Computed values

According to r2SCAN meta-GGA, SnCuCa (No. 44) has a bulk modulus of 61 GPa. According to r2SCAN meta-GGA, Ti5Zn2Ga5 (C2/m) has a permittivity at 633 nm (ε1) of 2.9 and a permittivity at 633 nm (ε2) of 21.